SCAN run on monoclinic Si2PN (space group No. 10) (remark: doubtful: it includes the strain energy of another functional's geometry) finished: SiN–SiP mixing energy (Pnnm endmembers as reference) = 259.1 meV/atom